In2Al3As5 (I-4m2) by LDA → E_f -0.37 eV atom⁻¹